A sheet of BiSb3O4Br4 was studied in LDA (remark: doubtful: it includes the strain energy of another functional's geometry), where its enthalpy of mixing from the two-dimensional end members BiOBr and SbOBr of the same structure type equals -4.629 meV per atom.